DFT results

DFT-r2SCAN gives orthorhombic Nd2Pt8Si (space group Amm2, orthorhombic) (remark: 4f levels left out) a calculated bandgap energy of 0.00 eV.